Calculated properties

Within MACE-MPA-0 (machine-learned potential), Ti3Au (space group Pm-3m, cubic) (on the lattice of Ti3Cu) is found to have a frequency of the lowest Γ-point optical mode (negative values denote imaginary frequencies) of 143.2 cm^-1.
Within MACE-MPA-0 (machine-learned potential), MgLa2HfO6 (space group R-3, rhombohedral) is found to have a frequency of the lowest Γ-point optical mode (negative values denote imaginary frequencies) of -50.07 cm^-1.